We ran HISS on interstitial H near the interface of amorphous Al2O3 on amorphous InGa3Zn2O8 (3.0 Å into the amorphous InGa3Zn2O8 from interface 2, bonded to 1 O at charge +1, bonded to 1 Ga + 1 In at charge -1) (remark: one site in one model; one charge is only metastable; its depth differs with its charge; the same calculation in HSE06 missed its lab check) and found that its thermodynamic charge-state transition energy (+1/0) measured from the valence band top of amorphous InGa3Zn2O8 is 7.86 eV.

When an O vacancy with 2 neighboring O replaced by 2 N, near the a-HfO2/a-InGa3Zn2O8 interface (in the amorphous HfO2, 0.2 Å away from interface 1) is calculated with hybrid DFT (HSE06) (remark: one site in one model; includes a wider rearrangement of the stack; the defect moves or rebonds away from this site; a nearby site is lower; a lower state of another sort isn't counted; this method missed its lab check), the thermodynamic charge-state transition energy (+4/+3) measured from the valence band top of amorphous InGa3Zn2O8 is 1.16 eV.